DFT results

Crystal; Space group; Case; Theory; γ_surf [J/m²]
BeAl2O4; Pnma; (210) surface; DFT-r2SCAN; 2.16
orthorhombic VNiPt; Ama2, #40; (0 1 1) face; DFT-r2SCAN; 2.40
triclinic Sb4OS3Br4; P1, #1; (1 0 1) face; DFT-r2SCAN; 0.07
Sc7Ta8N16; P-3m1; (10-11) surface; DFT-r2SCAN; 2.29